lead zirconium titanium oxide (Pb4ZrTi3O12) in No. 107, H interstitial / r2SCAN with HSE06 band edges / ε(+/-) − E_v 2.87 eV / E_c − ε(+/-) 0.46 eV
zinc selenide (ZnSe), H interstitial neighboring an Al dopant on a Zn site / DFT (r2SCAN) / ε(2+/0) − E_v 0.57 eV